AM05 predicts that GdRh (Pm-3m) has a spin magnetic moment of Gd of 6.94 Bohr magnetons and a spin magnetic moment of Rh of 0.05 Bohr magnetons.